Relaxed structures from a DFT study of B on C's site next to a vacancy of C in C (Fd-3m)

They can include metastable forms and reference structures, such as a clean host or a free molecule. Learned potentials proposed many of the starting structures, and made any amorphous part.

A periodic cell (BC214, charge +1), relaxed in HSE06:
215
Lattice="0 0 10.6793 0 -10.6793 0 10.6793 0 0" pbc="T T T"
C 0.444 -10.235 0.445
C 4.005 -10.234 0.444
C 7.566 -10.235 0.445
C 2.225 -8.455 0.444
C 5.788 -8.458 0.443
C 9.343 -8.456 0.447
C 4.017 -6.687 0.4
C 7.564 -6.675 0.444
C 5.785 -4.894 0.444
C 9.344 -4.896 0.446
C 0.459 -3.129 0.443
C 7.566 -3.114 0.445
C 2.226 -1.335 0.446
C 5.786 -1.334 0.447
C 9.345 -1.335 0.443
C 0.456 -6.667 0.455
C 3.997 -3.126 0.455
C 3.114 -9.344 1.334
C 6.676 -9.346 1.334
C 10.23 -9.348 1.336
C 1.326 -7.575 1.339
C 4.899 -7.569 1.33
C 8.454 -7.564 1.334
C 6.674 -5.784 1.334
C 10.232 -5.783 1.333
C 4.905 -3.996 1.339
C 8.453 -4.005 1.335
C 3.113 -2.223 1.333
C 6.678 -2.221 1.336
C 10.226 -2.217 1.345
C 1.335 -0.444 1.335
C 4.894 -0.444 1.334
C 8.454 -0.445 1.336
B 3.191 -5.861 1.411
C 1.262 -3.932 1.41
C 2.224 -10.234 2.225
C 5.785 -10.234 2.224
C 9.342 -10.235 2.225
C 0.437 -8.461 2.223
C 4.003 -8.453 2.223
C 7.564 -8.454 2.224
C 2.18 -6.687 2.237
C 5.783 -6.673 2.223
C 9.344 -6.675 2.225
C 0.456 -4.906 2.216
C 7.564 -4.894 2.225
C 4.017 -4.85 2.237
C 2.236 -3.126 2.216
C 5.791 -3.106 2.223
C 9.343 -3.114 2.226
C 0.444 -1.333 2.226
C 4.005 -1.335 2.225
C 7.565 -1.332 2.225
C 1.333 -9.346 3.115
C 4.894 -9.343 3.113
C 8.453 -9.344 3.115
C 3.11 -7.569 3.119
C 6.673 -7.563 3.113
C 10.232 -7.566 3.115
C 1.326 -5.789 3.125
C 4.899 -5.78 3.119
C 8.454 -5.784 3.114
C 3.12 -3.996 3.125
C 6.676 -4.003 3.115
C 10.226 -3.995 3.122
C 1.325 -2.217 3.122
C 4.896 -2.222 3.115
C 8.452 -2.222 3.117
C 3.114 -0.444 3.114
C 6.674 -0.443 3.115
C 10.231 -0.442 3.117
C 0.444 -10.234 4.005
C 4.005 -10.234 4.004
C 7.564 -10.233 4.004
C 2.223 -8.458 4.008
C 5.783 -8.453 4.003
C 9.342 -8.455 4.005
C 0.437 -6.673 4.011
C 4.003 -6.673 4.003
C 7.564 -6.674 4.004
C 2.225 -4.894 4.005
C 5.788 -4.893 4.008
C 9.343 -4.897 4.006
C 0.445 -3.114 4.006
C 4.003 -3.106 4.011
C 7.565 -3.114 4.005
C 2.227 -1.334 4.006
C 5.785 -1.333 4.005
C 9.344 -1.334 4.006
C 3.114 -9.346 4.896
C 6.674 -9.344 4.893
C 10.233 -9.345 4.894
C 1.333 -7.565 4.895
C 4.894 -7.563 4.893
C 8.453 -7.565 4.894
C 3.114 -5.784 4.894
C 6.676 -5.784 4.896
C 10.23 -5.786 4.898
C 1.335 -4.005 4.896
C 4.895 -4.003 4.895
C 8.454 -4.003 4.896
C 3.116 -2.221 4.898
C 6.675 -2.223 4.894
C 10.233 -2.223 4.898
C 1.333 -0.445 4.896
C 4.895 -0.443 4.894
C 8.454 -0.444 4.895
C 2.225 -10.235 5.785
C 5.785 -10.233 5.783
C 9.344 -10.235 5.785
C 0.444 -8.456 5.784
C 4.005 -8.454 5.784
C 7.564 -8.455 5.783
C 2.224 -6.675 5.784
C 5.785 -6.674 5.784
C 9.342 -6.675 5.785
C 0.444 -4.895 5.785
C 4.005 -4.894 5.784
C 7.566 -4.895 5.785
C 2.225 -3.114 5.785
C 5.786 -3.114 5.784
C 9.345 -3.115 5.786
C 0.445 -1.335 5.786
C 4.005 -1.332 5.785
C 7.565 -1.335 5.785
C 1.333 -9.346 6.674
C 4.895 -9.344 6.672
C 8.454 -9.345 6.673
C 3.114 -7.564 6.673
C 6.674 -7.565 6.672
C 10.231 -7.567 6.672
C 1.335 -5.785 6.673
C 4.894 -5.784 6.673
C 8.454 -5.786 6.674
C 3.115 -4.005 6.673
C 6.676 -4.003 6.674
C 10.236 -4.005 6.676
C 1.336 -2.226 6.676
C 4.897 -2.222 6.672
C 8.455 -2.224 6.675
C 3.117 -0.445 6.674
C 6.675 -0.444 6.673
C 10.234 -0.446 6.675
C 0.445 -10.236 7.565
C 4.005 -10.235 7.561
C 7.565 -10.235 7.564
C 2.227 -8.456 7.563
C 5.785 -8.455 7.562
C 9.344 -8.456 7.564
C 0.444 -6.676 7.562
C 4.005 -6.675 7.564
C 7.565 -6.675 7.561
C 2.226 -4.896 7.564
C 5.786 -4.897 7.563
C 9.345 -4.893 7.565
C 0.447 -3.117 7.568
C 4.006 -3.114 7.562
C 7.566 -3.115 7.565
C 2.223 -1.335 7.565
C 5.786 -1.334 7.564
C 9.346 -1.336 7.565
C 1.325 -7.572 8.446
C 10.226 -5.795 8.446
C 4.902 -3.995 8.446
C 3.125 -2.217 8.446
C 3.116 -9.348 8.45
C 6.675 -9.345 8.453
C 10.233 -9.348 8.452
C 4.896 -7.566 8.451
C 8.452 -7.567 8.451
C 3.113 -5.783 8.452
C 6.678 -5.786 8.45
C 1.341 -4.011 8.454
C 8.456 -4.005 8.456
C 6.678 -2.223 8.452
C 10.237 -2.227 8.456
C 1.336 -0.447 8.456
C 4.897 -0.442 8.451
C 8.455 -0.446 8.454
C 2.225 -10.235 9.343
C 5.786 -10.234 9.343
C 9.345 -10.236 9.344
C 0.445 -8.456 9.344
C 4.003 -8.461 9.336
C 7.565 -8.456 9.343
C 5.791 -6.673 9.336
C 9.343 -6.676 9.343
C 7.566 -4.895 9.343
C 5.787 -3.114 9.344
C 9.348 -3.117 9.346
C 0.447 -1.339 9.346
C 4.006 -1.333 9.343
C 7.566 -1.335 9.344
C 2.236 -6.666 9.355
C 0.459 -4.893 9.358
C 3.997 -4.906 9.355
C 2.224 -3.129 9.358
C 1.335 -9.346 10.235
C 4.895 -9.346 10.232
C 8.454 -9.346 10.232
C 3.12 -7.575 10.225
C 6.676 -7.565 10.232
C 10.226 -7.572 10.224
C 1.262 -5.86 10.161
C 4.905 -5.789 10.225
C 8.453 -5.785 10.234
C 6.676 -4.005 10.235
C 10.235 -4.011 10.24
C 3.19 -3.931 10.161
C 1.341 -2.225 10.24
C 4.902 -2.216 10.224
C 8.456 -2.226 10.235
C 3.115 -0.444 10.234
C 6.676 -0.445 10.232
C 10.236 -0.447 10.235

A periodic cell (BC214, charge +1), relaxed in HSE06:
215
Lattice="0 0 10.6793 0 -10.6793 0 10.6793 0 0" pbc="T T T"
C 0.444 -10.234 0.443
C 3.932 -10.159 0.37
C 7.576 -10.23 0.435
C 9.346 -8.455 0.441
C 2.217 -8.447 0.433
C 5.79 -8.444 0.435
C 0.445 -6.673 0.441
C 4.006 -6.674 0.444
C 7.565 -6.674 0.441
C 2.227 -4.893 0.444
C 5.786 -4.896 0.443
C 9.346 -4.895 0.441
C 0.447 -3.114 0.444
C 4.011 -3.115 0.449
C 7.573 -3.124 0.433
C 5.861 -1.409 0.37
C 2.226 -1.33 0.449
C 9.346 -1.335 0.444
C 3.127 -9.353 1.344
C 6.688 -9.332 1.289
C 10.234 -9.344 1.333
C 1.334 -7.564 1.336
C 4.895 -7.564 1.333
C 8.458 -7.562 1.331
C 3.114 -5.784 1.334
C 6.675 -5.785 1.333
C 10.236 -5.784 1.334
C 1.336 -4.005 1.332
C 4.896 -4.005 1.335
C 8.456 -4.006 1.336
C 3.129 -2.211 1.332
C 6.667 -2.214 1.344
C 10.236 -2.226 1.334
C 1.335 -0.444 1.334
C 8.455 -0.446 1.333
C 2.223 -10.237 2.222
C 9.345 -10.235 2.223
C 0.445 -8.455 2.223
C 7.57 -8.45 2.219
C 3.997 -8.444 2.228
C 2.221 -6.671 2.224
C 5.785 -6.675 2.223
C 9.346 -6.673 2.223
C 0.445 -4.895 2.225
C 4.005 -4.896 2.224
C 7.565 -4.896 2.223
C 2.217 -3.123 2.234
C 5.783 -3.117 2.222
C 9.349 -3.119 2.224
C 0.444 -1.335 2.224
C 7.576 -1.344 2.228
B 5.862 -10.158 2.3
C 3.932 -1.409 2.299
C 1.335 -9.344 3.114
C 4.85 -9.332 3.126
C 8.454 -9.347 3.111
C 3.107 -7.558 3.112
C 6.673 -7.566 3.111
C 10.234 -7.565 3.113
C 1.333 -5.784 3.114
C 4.895 -5.785 3.114
C 8.455 -5.786 3.113
C 3.115 -4.007 3.115
C 6.676 -4.005 3.114
C 10.236 -4.008 3.114
C 1.334 -2.226 3.115
C 4.906 -2.214 3.105
C 8.462 -2.234 3.112
C 6.688 -0.49 3.126
C 3.127 -0.435 3.105
C 10.234 -0.446 3.114
C 0.445 -10.235 4.003
C 3.997 -10.23 4.014
C 7.57 -10.239 4.008
C 2.223 -8.454 4.004
C 5.781 -8.45 4.008
C 9.344 -8.456 4.002
C 0.444 -6.675 4.004
C 4.003 -6.674 4.004
C 7.564 -6.676 4.002
C 2.222 -4.898 4.006
C 5.785 -4.896 4.003
C 9.345 -4.897 4.004
C 0.443 -3.118 4.006
C 3.995 -3.124 4.011
C 7.566 -3.118 4.004
C 2.217 -1.345 4.011
C 5.79 -1.344 4.014
C 9.346 -1.337 4.004
C 3.107 -9.346 4.9
C 6.673 -9.347 4.892
C 10.234 -9.345 4.893
C 1.333 -7.565 4.894
C 4.893 -7.562 4.897
C 8.454 -7.566 4.892
C 3.114 -5.785 4.894
C 6.675 -5.786 4.893
C 10.234 -5.786 4.893
C 1.335 -4.006 4.894
C 4.898 -4.006 4.895
C 8.455 -4.007 4.894
C 3.115 -2.226 4.895
C 6.674 -2.234 4.9
C 10.235 -2.226 4.894
C 1.334 -0.443 4.895
C 4.895 -0.446 4.894
C 8.458 -0.447 4.897
C 2.221 -10.234 5.787
C 5.785 -10.235 5.783
C 9.346 -10.236 5.785
C 0.444 -8.454 5.783
C 4.003 -8.455 5.784
C 7.564 -8.456 5.782
C 2.224 -6.675 5.783
C 5.784 -6.673 5.785
C 9.344 -6.676 5.782
C 0.445 -4.896 5.784
C 4.003 -4.895 5.785
C 7.565 -4.897 5.783
C 2.224 -3.117 5.787
C 5.786 -3.119 5.787
C 9.345 -3.117 5.783
C 0.445 -1.337 5.785
C 4.006 -1.335 5.785
C 7.565 -1.337 5.784
C 1.333 -9.345 6.674
C 4.895 -9.344 6.673
C 8.455 -9.345 6.672
C 3.114 -7.564 6.673
C 6.675 -7.565 6.672
C 10.234 -7.565 6.672
C 1.335 -5.785 6.673
C 4.895 -5.784 6.674
C 8.455 -5.786 6.672
C 3.115 -4.005 6.675
C 6.675 -4.008 6.674
C 10.235 -4.005 6.673
C 1.336 -2.225 6.675
C 4.895 -2.226 6.674
C 8.456 -2.226 6.673
C 3.114 -0.445 6.674
C 6.675 -0.446 6.673
C 10.236 -0.445 6.674
C 0.445 -10.233 7.563
C 4.005 -10.234 7.562
C 7.565 -10.235 7.562
C 2.222 -8.452 7.561
C 5.785 -8.455 7.562
C 9.345 -8.454 7.561
C 0.445 -6.674 7.562
C 4.003 -6.674 7.563
C 7.565 -6.675 7.561
C 2.225 -4.894 7.564
C 5.787 -4.895 7.563
C 9.346 -4.896 7.562
C 0.446 -3.116 7.564
C 4.006 -3.114 7.565
C 7.568 -3.118 7.561
C 2.227 -1.335 7.565
C 5.786 -1.335 7.562
C 9.346 -1.337 7.563
C 3.115 -9.343 8.451
C 6.676 -9.344 8.453
C 10.236 -9.345 8.45
C 1.335 -7.564 8.453
C 4.898 -7.564 8.452
C 8.455 -7.565 8.451
C 3.115 -5.783 8.453
C 6.675 -5.784 8.45
C 10.235 -5.785 8.453
C 1.337 -4.004 8.454
C 4.894 -4.005 8.453
C 8.456 -4.006 8.453
C 3.117 -2.223 8.457
C 6.677 -2.226 8.451
C 10.237 -2.225 8.453
C 1.336 -0.447 8.453
C 4.896 -0.444 8.453
C 8.456 -0.443 8.452
C 2.217 -10.224 9.335
C 5.783 -10.237 9.341
C 9.349 -10.234 9.339
C 0.443 -8.452 9.34
C 7.566 -8.454 9.34
C 3.995 -8.447 9.335
C 2.224 -6.672 9.341
C 5.786 -6.671 9.339
C 9.345 -6.675 9.341
C 0.446 -4.894 9.343
C 4.006 -4.893 9.344
C 7.568 -4.898 9.34
C 2.228 -3.113 9.345
C 5.796 -3.123 9.335
C 9.348 -3.117 9.341
C 0.447 -1.335 9.344
C 4.011 -1.329 9.343
C 7.572 -1.345 9.335
C 4.906 -9.353 10.244
C 1.334 -9.343 10.232
C 8.462 -9.346 10.224
C 3.115 -7.563 10.233
C 6.674 -7.558 10.224
C 10.235 -7.564 10.232
C 1.336 -5.783 10.233
C 4.895 -5.784 10.232
C 8.456 -5.785 10.232
C 3.117 -4.001 10.235
C 6.677 -4.007 10.232
C 10.237 -4.005 10.233
C 1.339 -2.223 10.235
C 4.894 -2.211 10.247
C 8.457 -2.226 10.233
C 3.129 -0.447 10.247
C 6.667 -0.434 10.244
C 10.236 -0.445 10.232

A periodic cell (BC214, net moment 1 μB), relaxed in HSE06:
215
Lattice="0 0 10.6793 0 -10.6793 0 10.6793 0 0" pbc="T T T"
C 0.447 -10.235 0.444
C 7.577 -10.249 0.443
C 2.225 -8.452 0.444
C 9.345 -8.458 0.443
C 0.443 -6.674 0.443
C 3.991 -6.663 0.443
C 7.548 -6.692 0.448
C 2.217 -4.887 0.443
C 5.782 -4.895 0.443
C 9.342 -4.898 0.445
C 0.444 -3.116 0.444
C 4.005 -3.113 0.444
C 7.566 -3.118 0.443
C 2.224 -1.336 0.446
C 5.788 -1.336 0.444
C 9.353 -1.343 0.443
C 3.999 -10.241 0.491
C 3.107 -9.346 1.344
C 10.237 -9.346 1.334
C 1.333 -7.564 1.333
C 8.453 -7.573 1.331
C 3.1 -5.768 1.335
C 6.667 -5.787 1.331
C 10.232 -5.787 1.334
C 1.331 -4.002 1.334
C 4.894 -4.003 1.334
C 8.453 -4.008 1.333
C 3.116 -2.225 1.336
C 6.676 -2.227 1.333
C 10.238 -2.229 1.334
C 4.894 -0.454 1.344
C 8.472 -0.461 1.335
C 1.336 -0.445 1.336
C 6.76 -9.428 1.378
C 4.812 -7.48 1.378
C 2.22 -10.231 2.231
C 5.786 -10.233 2.211
C 9.35 -10.239 2.224
C 0.445 -8.455 2.224
C 4.007 -8.454 2.212
C 7.56 -8.464 2.21
C 2.221 -6.671 2.224
C 5.776 -6.68 2.21
C 9.341 -6.678 2.221
C 0.442 -4.895 2.224
C 4.001 -4.89 2.224
C 7.562 -4.899 2.221
C 2.224 -3.114 2.225
C 5.785 -3.116 2.224
C 9.345 -3.118 2.224
C 0.447 -1.337 2.225
C 4.009 -1.341 2.231
C 7.569 -1.34 2.224
C 8.463 -9.35 3.117
C 1.332 -9.345 3.118
C 4.9 -9.34 3.103
C 3.108 -7.56 3.117
C 6.667 -7.573 3.101
C 10.233 -7.566 3.113
C 1.332 -5.784 3.114
C 4.89 -5.777 3.117
C 8.452 -5.788 3.111
C 3.113 -4.002 3.116
C 6.674 -4.007 3.113
C 10.233 -4.007 3.114
C 1.336 -2.225 3.115
C 4.895 -2.229 3.118
C 8.456 -2.229 3.114
C 6.68 -0.452 3.117
C 3.116 -0.445 3.115
C 10.238 -0.448 3.116
C 0.446 -10.235 4.006
C 4.008 -10.232 3.999
C 7.567 -10.237 4.003
C 2.223 -8.454 4.005
C 5.784 -8.456 3.997
C 9.346 -8.456 4.004
C 0.443 -6.675 4.003
C 4.003 -6.673 4.003
C 7.561 -6.679 3.996
C 2.224 -4.894 4.004
C 5.784 -4.894 4.004
C 9.343 -4.897 4.002
C 0.445 -3.115 4.004
C 4.005 -3.115 4.006
C 7.565 -3.118 4.003
C 2.226 -1.334 4.005
C 5.786 -1.338 4.005
C 9.346 -1.337 4.004
C 3.117 -9.343 4.892
C 6.675 -9.345 4.891
C 10.236 -9.346 4.894
C 1.333 -7.563 4.894
C 4.895 -7.565 4.891
C 8.452 -7.567 4.89
C 3.113 -5.783 4.894
C 6.673 -5.788 4.89
C 10.233 -5.785 4.893
C 1.335 -4.004 4.894
C 4.894 -4.004 4.894
C 8.455 -4.007 4.893
C 3.116 -2.224 4.895
C 6.677 -2.227 4.894
C 10.236 -2.226 4.894
C 1.337 -0.445 4.895
C 4.897 -0.444 4.892
C 8.457 -0.447 4.894
C 2.227 -10.233 5.783
C 5.786 -10.234 5.782
C 9.348 -10.235 5.782
C 0.444 -8.455 5.783
C 4.006 -8.454 5.782
C 7.565 -8.456 5.781
C 2.224 -6.673 5.783
C 5.784 -6.675 5.781
C 9.342 -6.676 5.782
C 0.444 -4.895 5.783
C 4.005 -4.892 5.782
C 7.564 -4.898 5.782
C 2.226 -3.114 5.784
C 5.785 -3.116 5.783
C 9.345 -3.116 5.783
C 0.447 -1.335 5.784
C 4.007 -1.333 5.783
C 7.567 -1.337 5.783
C 1.335 -9.343 6.672
C 4.897 -9.343 6.674
C 8.459 -9.346 6.669
C 3.115 -7.562 6.671
C 6.674 -7.566 6.672
C 10.233 -7.564 6.673
C 1.334 -5.784 6.673
C 4.894 -5.781 6.669
C 8.454 -5.786 6.672
C 3.115 -4.003 6.673
C 6.676 -4.007 6.673
C 10.235 -4.005 6.673
C 1.337 -2.224 6.674
C 4.897 -2.225 6.672
C 8.456 -2.226 6.673
C 3.118 -0.443 6.675
C 6.678 -0.445 6.671
C 10.237 -0.446 6.673
C 0.448 -10.234 7.563
C 4.009 -10.231 7.566
C 7.574 -10.234 7.557
C 2.223 -8.452 7.56
C 5.785 -8.455 7.565
C 9.345 -8.457 7.563
C 0.444 -6.674 7.562
C 4.006 -6.666 7.557
C 7.563 -6.677 7.564
C 2.224 -4.892 7.563
C 5.783 -4.895 7.563
C 9.344 -4.896 7.562
C 0.446 -3.114 7.563
C 4.006 -3.113 7.563
C 7.566 -3.117 7.562
C 2.228 -1.333 7.564
C 5.788 -1.338 7.56
C 9.348 -1.336 7.563
C 6.686 -9.352 8.445
C 4.889 -7.554 8.445
C 3.113 -9.337 8.451
C 10.237 -9.345 8.453
C 1.333 -7.562 8.452
C 8.458 -7.562 8.451
C 3.113 -5.781 8.452
C 6.678 -5.782 8.451
C 10.234 -5.784 8.452
C 1.335 -4.003 8.453
C 4.895 -4.004 8.453
C 8.456 -4.006 8.452
C 3.117 -2.222 8.455
C 6.678 -2.228 8.452
C 10.237 -2.226 8.453
C 1.338 -0.443 8.455
C 4.903 -0.448 8.451
C 8.459 -0.448 8.452
C 2.229 -10.231 9.346
C 5.833 -10.247 9.335
C 9.348 -10.236 9.342
C 0.446 -8.454 9.343
C 3.993 -8.407 9.335
C 2.216 -6.665 9.344
C 9.344 -6.676 9.343
C 0.442 -4.893 9.343
C 4.004 -4.892 9.342
C 7.564 -4.896 9.343
C 2.226 -3.113 9.343
C 5.786 -3.115 9.343
C 9.347 -3.118 9.343
C 0.448 -1.335 9.343
C 4.009 -1.332 9.346
C 7.575 -1.344 9.344
C 7.554 -8.468 9.355
C 5.772 -6.686 9.355
B 4.833 -9.407 10.165
C 8.459 -9.35 10.236
C 1.337 -9.343 10.234
C 10.235 -7.566 10.233
C 3.102 -7.549 10.229
C 6.721 -7.519 10.183
C 1.329 -5.779 10.232
C 4.89 -5.781 10.236
C 8.456 -5.784 10.229
C 3.114 -4.002 10.233
C 6.674 -4.005 10.233
C 10.234 -4.006 10.232
C 1.335 -2.226 10.234
C 4.897 -2.224 10.234
C 8.461 -2.232 10.232
C 6.691 -0.458 10.229
C 3.115 -0.446 10.239
C 10.238 -0.447 10.233

A periodic cell (BC214, charge -2, net moment 1 μB), relaxed in HSE06:
215
Lattice="0 0 10.6793 0 -10.6793 0 10.6793 0 0" pbc="T T T"
C 0.447 -10.236 0.444
C 7.583 -10.25 0.45
C 2.222 -8.452 0.446
C 9.344 -8.459 0.439
C 0.441 -6.674 0.442
C 7.552 -6.703 0.422
C 2.213 -4.884 0.446
C 5.78 -4.908 0.44
C 9.344 -4.897 0.439
C 0.446 -3.114 0.445
C 4.007 -3.115 0.445
C 7.563 -3.12 0.442
C 2.228 -1.332 0.448
C 5.788 -1.33 0.445
C 9.355 -1.347 0.444
C 4.003 -10.223 0.498
C 3.978 -6.675 0.459
C 6.742 -9.425 1.349
C 10.235 -9.347 1.333
C 1.33 -7.564 1.334
C 4.787 -7.566 1.332
C 8.446 -7.576 1.322
C 3.094 -5.77 1.329
C 6.658 -5.814 1.317
C 10.229 -5.787 1.331
C 1.329 -4 1.333
C 4.893 -4.01 1.332
C 8.449 -4.014 1.33
C 3.117 -2.225 1.338
C 6.674 -2.227 1.333
C 10.237 -2.232 1.333
C 8.473 -0.463 1.329
C 1.333 -0.446 1.339
C 4.892 -0.447 1.349
C 3.096 -9.348 1.357
C 2.213 -10.233 2.234
C 5.795 -10.233 2.209
C 9.348 -10.241 2.223
C 0.441 -8.456 2.224
C 7.552 -8.476 2.195
C 3.978 -8.439 2.224
C 2.215 -6.672 2.226
C 5.75 -6.718 2.18
C 9.336 -6.683 2.216
C 0.44 -4.896 2.223
C 3.998 -4.897 2.221
C 7.553 -4.912 2.213
C 2.224 -3.115 2.225
C 5.783 -3.12 2.222
C 9.341 -3.122 2.222
C 0.445 -1.339 2.225
C 4.009 -1.34 2.232
C 7.567 -1.341 2.222
C 1.327 -9.346 3.122
C 4.892 -9.339 3.098
C 8.458 -9.347 3.111
C 3.094 -7.569 3.128
C 6.659 -7.582 3.084
C 10.229 -7.567 3.111
C 1.328 -5.785 3.114
C 4.89 -5.795 3.104
C 8.446 -5.794 3.105
C 3.114 -4.005 3.114
C 6.67 -4.014 3.108
C 10.23 -4.008 3.112
C 1.335 -2.226 3.116
C 4.894 -2.231 3.118
C 8.453 -2.231 3.112
C 6.673 -0.452 3.117
C 3.114 -0.445 3.117
C 10.235 -0.448 3.115
C 0.443 -10.236 4.008
C 4.008 -10.231 3.999
C 7.565 -10.238 4.001
C 2.213 -8.452 4.014
C 5.78 -8.459 3.99
C 9.344 -8.459 4.002
C 0.44 -6.676 4.003
C 3.998 -6.677 4.001
C 7.553 -6.686 3.986
C 2.223 -4.895 4.003
C 5.778 -4.901 3.997
C 9.339 -4.9 3.998
C 0.444 -3.117 4.003
C 4.005 -3.117 4.006
C 7.562 -3.121 4
C 2.226 -1.335 4.007
C 5.787 -1.34 4.007
C 9.344 -1.338 4.003
C 3.115 -9.343 4.895
C 6.673 -9.346 4.888
C 10.235 -9.346 4.895
C 1.329 -7.565 4.898
C 4.893 -7.566 4.888
C 8.449 -7.568 4.885
C 3.114 -5.784 4.893
C 6.67 -5.791 4.884
C 10.23 -5.786 4.89
C 1.334 -4.005 4.894
C 4.894 -4.006 4.893
C 8.452 -4.009 4.89
C 3.116 -2.223 4.897
C 6.674 -2.229 4.894
C 10.235 -2.226 4.893
C 1.337 -0.445 4.897
C 4.896 -0.444 4.894
C 8.455 -0.447 4.892
C 2.23 -10.232 5.788
C 5.786 -10.233 5.784
C 9.347 -10.236 5.781
C 0.446 -8.454 5.784
C 4.007 -8.454 5.784
C 7.563 -8.457 5.778
C 2.224 -6.673 5.784
C 5.783 -6.677 5.778
C 9.341 -6.677 5.777
C 0.444 -4.895 5.782
C 4.005 -4.892 5.782
C 7.562 -4.898 5.777
C 2.226 -3.113 5.785
C 5.785 -3.115 5.784
C 9.344 -3.117 5.782
C 0.448 -1.335 5.785
C 4.008 -1.331 5.788
C 7.566 -1.337 5.783
C 1.339 -9.341 6.676
C 4.899 -9.341 6.678
C 8.46 -9.346 6.666
C 3.117 -7.561 6.674
C 6.674 -7.566 6.671
C 10.237 -7.565 6.666
C 1.335 -5.783 6.673
C 4.894 -5.78 6.668
C 8.453 -5.786 6.668
C 3.116 -4.001 6.675
C 6.674 -4.005 6.669
C 10.235 -4.005 6.672
C 1.339 -2.222 6.676
C 4.898 -2.221 6.678
C 8.456 -2.226 6.672
C 3.122 -0.439 6.683
C 6.679 -0.444 6.673
C 10.239 -0.445 6.674
C 0.452 -10.233 7.565
C 4.015 -10.223 7.579
C 7.574 -10.232 7.558
C 2.228 -8.451 7.567
C 5.788 -8.453 7.569
C 9.355 -8.454 7.552
C 0.445 -6.673 7.56
C 4.009 -6.667 7.558
C 7.567 -6.676 7.558
C 2.226 -4.891 7.564
C 5.787 -4.892 7.558
C 9.344 -4.896 7.56
C 0.448 -3.113 7.564
C 4.008 -3.11 7.567
C 7.566 -3.116 7.562
C 2.231 -1.33 7.568
C 5.789 -1.328 7.57
C 9.348 -1.335 7.563
C 6.694 -9.346 8.45
C 8.473 -7.57 8.435
C 6.673 -5.781 8.446
C 3.127 -9.326 8.468
C 10.24 -9.345 8.45
C 1.333 -7.56 8.452
C 4.892 -7.55 8.451
C 3.114 -5.781 8.453
C 10.235 -5.783 8.45
C 1.337 -4.001 8.454
C 4.896 -4.005 8.455
C 8.455 -4.006 8.451
C 3.122 -2.216 8.46
C 6.679 -2.225 8.455
C 10.239 -2.224 8.453
C 1.345 -0.44 8.459
C 4.913 -0.424 8.474
C 8.46 -0.447 8.452
C 9.35 -10.236 9.342
C 0.447 -8.454 9.342
C 7.583 -8.449 9.328
C 2.213 -6.664 9.345
C 5.795 -6.689 9.345
C 9.348 -6.676 9.337
C 0.443 -4.89 9.342
C 4.008 -4.9 9.346
C 7.565 -4.898 9.34
C 2.23 -3.11 9.345
C 5.786 -3.115 9.344
C 9.347 -3.117 9.342
C 0.452 -1.333 9.344
C 7.574 -1.341 9.346
C 2.237 -10.225 9.353
C 5.833 -10.212 9.366
C 4.003 -8.4 9.354
C 4.015 -1.319 9.355
C 1.337 -9.342 10.236
C 8.461 -9.349 10.228
C 10.235 -7.566 10.231
C 3.096 -7.541 10.23
C 6.742 -7.549 10.153
C 1.327 -5.776 10.232
C 4.892 -5.801 10.239
C 8.458 -5.787 10.23
C 3.115 -4.004 10.235
C 6.673 -4.011 10.232
C 10.235 -4.004 10.232
C 1.339 -2.223 10.236
C 4.899 -2.22 10.237
C 8.46 -2.232 10.232
C 6.694 -0.448 10.232
C 10.24 -0.448 10.233
B 4.922 -9.267 10.311
C 3.127 -0.43 10.252
